DFT results

| formula | system | theory | ECN(Er) | average bond distance of Er to its bonded neighbors [Å] | ECN(Hf) | average bond distance of Hf to its bonded neighbors [Å] | ECN(O) | average bond distance of O to its bonded neighbors [Å] |
|---|---|---|---|---|---|---|---|---|
| polar o-HfO₂ with 6.25% of the cations replaced by Er and 1.56% of the O sites left vacant as compensation | clamped to the polar phase's (001) plane at 0% biaxial strain, in its own lowest orientation, one quasi-random Hf30Er2O63 cell | r2SCAN+rVV10 | 6.4 | 2.245 | 6.7 | 2.129 | 3.4 | 2.133 |